First-principles data

Within PBEsol, Ag5InSnSb (Pmm2, #25) (-3% (001) biaxial strain) (remark: doubtful) is found to have a maximum first-shell Sn–neighbour separation r_max of 3.291 angstrom.
GeSi2C2Sn (Imm2) (-0.75% biaxial strain in the (010) plane) was studied in r2SCAN, where its maximum first-shell Sn–neighbour separation r_max equals 2.401 angstrom and its εzz (z normal to the (010) plane) equals 0.540 %.
Sn3Ge3N8 (Pm) (+0.75% biaxial strain in the (100) plane) was studied in PBE, where its maximum first-shell Sn–neighbour separation r_max equals 2.099 angstrom and its εzz (z normal to the (100) plane) equals -0.703 %.
Within r2SCAN, Si4GeSn3 (Cm, #8) (-1.5% (001) biaxial strain) is found to have a maximum first-shell Sn–neighbour separation r_max of 2.701 angstrom and an εzz (z normal to the (001) plane) of 1.128 %.
Within PBEsol, Mn5FeSn2 (Amm2, #38) (under 15 GPa) is found to have a maximum first-shell Sn–neighbour separation r_max of 2.642 angstrom and a volumetric change of -6.860 %.
PtP2SnSe6 (C2, #5) (uniaxial [001] strain of +1%) was studied in rev-vdW-DF2, where its maximum first-shell Sn–neighbour separation r_max equals 3.270 angstrom and its average Poisson strain equals -0.139 %.
SnGe7S2Se6 (Pm, #6) (+0.8% (001) biaxial strain) was studied in rev-vdW-DF2, where its maximum first-shell Sn–neighbour separation r_max equals 2.764 angstrom and its εzz (z normal to the (001) plane) equals -0.323 %.
SrSnO3 (Imma) was studied in PBE, where its maximum first-shell Sn–neighbour separation r_max equals 2.084 angstrom.
Within PBE+D3(BJ), Sn4S3Se5 (Cm, #8) (-2% (100) biaxial strain) is found to have a maximum first-shell Sn–neighbour separation r_max of 2.704 angstrom and an εzz (z normal to the (100) plane) of 1.932 %.
Within PBEsol, TiSnS4 (Imma, #74) (under 2 GPa) is found to have a maximum first-shell Sn–neighbour separation r_max of 2.584 angstrom and a volumetric change of -4.193 %.
scrutinyite-type tin dioxide (uniaxial [100] strain of -1.5%) was studied in r2SCAN, where its maximum first-shell Sn–neighbour separation r_max equals 2.103 angstrom and its average Poisson strain equals 0.579 %.
Ge3Sn (P21/m, #11) (+1.6% (001) biaxial strain) was studied in r2SCAN, where its maximum first-shell Sn–neighbour separation r_max equals 2.736 angstrom and its εzz (z normal to the (001) plane) equals -0.814 %.
Sn2Ge3Si3 (Cm, #8) (uniaxial [100] strain of +2.4%) was studied in PBEsol, where its maximum first-shell Sn–neighbour separation r_max equals 2.798 angstrom and its average Poisson strain equals -0.438 %.
SnGe7 (Cm, #8) (-2% (001) biaxial strain) was studied in PBEsol, where its maximum first-shell Sn–neighbour separation r_max equals 2.600 angstrom and its εzz (z normal to the (001) plane) equals 1.407 %.
Within PBE, Mg2SnS4 (Pnma, #62) (uniaxial [010] strain of +2.4%) is found to have a maximum first-shell Sn–neighbour separation r_max of 2.432 angstrom and an average Poisson strain of -0.595 %.
Within PBE, BaSnZr2O6 (Pmm2, #25) (-1.2% (010) biaxial strain) is found to have a maximum first-shell Sn–neighbour separation r_max of 2.400 angstrom and an εzz (z normal to the (010) plane) of 0.865 %.